Simulation summary

KAgRuF6 (space group P312), neutral H interstitial, 27-atom cell / DFT-PBEsol / net spin moment of the cell 5 μB / largest spin moment on one atom 1.138 μB
monoclinic TaNbO₅ (space group Cc, no. 9), rhenium-for-tantalum substitution, substituted fraction x = 1/4 / AK13 / net spin moment of the cell 2 μB
KNp2Se6 (space group Immm), Ba substituting for K, 1 in 4 / DFT-PBEsol (remark: doubtful) / net spin moment of the cell 25.04 μB
trigonal CsFeMo₂O₈ (space group P3̄, no. 147), neutral iron on the molybdenum site, 36 atoms per supercell / r2SCAN+rVV10 (remark: not the ground state) / net spin moment of the cell 17 μB / largest spin moment on one atom 4.018 μB
orthorhombic Mg₁₁MnB₄N₁₂ (space group Amm2, no. 38), widely separated impurity pair / DFT-PBEsol / net spin moment of the cell 10 μB / largest spin moment on one atom 3.667 μB
NaMnO4 (space group P21/c), neutral O vacancy (site 4 of 4), 24-atom cell / DFT (r2SCAN) / net spin moment of the cell 2 μB / largest spin moment on one atom 0.772 μB
orthorhombic iron disilicide (space group Cmce, no. 64), lithium-for-silicon substitution (site 1 of 2), substituted fraction x = 1/16 / PBEsol+SOC (remark: doubtful: the moment doesn't fit the electron count, so bands are partly filled on this k-mesh) / net spin moment of the cell 1.406 μB / largest spin moment on one atom 0.775 μB / largest orbital moment on one atom, in size 0.042 μB
Cs3IrO4 (space group I4/mmm), Ru substituting for Ir, 1 in 4 / DFT-PBEsol / net spin moment of the cell 7 μB / largest spin moment on one atom 0.751 μB
monoclinic Li₂NbO₃ (space group C2/m, no. 12), vanadium-for-niobium substitution, substituted fraction x = 1/6 / SCAN+rVV10 / net spin moment of the cell 2.001 μB / largest spin moment on one atom 1.751 μB
trigonal SrRuCoO₆ (space group P312, no. 149), neutral strontium interstitial, 27 atoms per supercell / DFT (r2SCAN) / net spin moment of the cell 9 μB / largest spin moment on one atom 1.910 μB
hexagonal RbMo₃S₃ (space group P6₃/m, no. 176), manganese-for-molybdenum substitution, 8.33% Mn-doped / BLYP (remark: doubtful: the moment doesn't fit the electron count, so bands are partly filled on this k-mesh) / net spin moment of the cell 1.667 μB / largest spin moment on one atom 1.749 μB
layered LiRhO₂, magnesium-for-lithium substitution, substituted fraction x = 1/13 / DFT-PBEsol (remark: doubtful: the moment doesn't fit the electron count, so bands are partly filled on this k-mesh) / net spin moment of the cell 0.682 μB / largest spin moment on one atom 0.045 μB
monoclinic TiMnO₄ (space group P2₁/c, no. 14), neutral vacant manganese site, 36 atoms per supercell / r2SCAN+rVV10 / net spin moment of the cell 0.998 μB / largest spin moment on one atom 2.501 μB
In7GaSe4S4 (space group P1), Br substituting for Se (site 1 of 4), 1 in 8 / mTASK (remark: doubtful) / net spin moment of the cell 1 μB
Cu2ZnSnS4 (space group I-4), W substituting for Sn, 1 in 4 / DFT (r2SCAN) / net spin moment of the cell 2 μB
rhombohedral Ba₂SrTeO₆ (space group R3̄, no. 148), rubidium-for-strontium substitution, substituted fraction x = 1/4 / DFT (LDA) / net spin moment of the cell 0.998 μB / largest spin moment on one atom 0.067 μB